DFT results

[MACE-MPA-0 (machine-learned potential)] Pb3Sc4O9 (R-3): G_Hill = 55.72 GPa, Young's modulus (Voigt–Reuss–Hill average) = 145.3 GPa, elastic tensor component C11 = 210.4 GPa, elastic tensor component C12 = 95.42 GPa, elastic tensor component C13 = 62.11 GPa, elastic tensor component C33 = 249.9 GPa
[PET-OMat-S (machine-learned potential)] BaCaMo2O8 (I-4): G_Hill = 23.17 GPa, Young's modulus (Voigt–Reuss–Hill average) = 61.71 GPa, ω_max(Γ) of the simulation cell = 821.1 cm^-1, formation energy referenced to the I41/a phases of BaMoO4 and CaMoO4 = 32.52 meV/atom, ν_VRH = 0.332, isotropic aggregate VP = 4.547 km s⁻¹
[MACE-MPA-0 (machine-learned potential)] Ba2AuO2Cl (R-3m, rhombohedral): G_Hill = 12.75 GPa, Young's modulus (Voigt–Reuss–Hill average) = 34.44 GPa, elastic tensor component C11 = 59.18 GPa, elastic tensor component C12 = 33.21 GPa, elastic tensor component C13 = 25.36 GPa, elastic tensor component C33 = 60.30 GPa
[PET-OMat-S (machine-learned potential)] intermetallic PdMn8 (I4/mmm, tetragonal): G_Hill = 72.26 GPa, Young's modulus (Voigt–Reuss–Hill average) = 146.7 GPa, elastic tensor component C11 = 151.8 GPa, elastic tensor component C12 = -47.01 GPa, elastic tensor component C13 = 29.31 GPa, elastic tensor component C33 = 144.1 GPa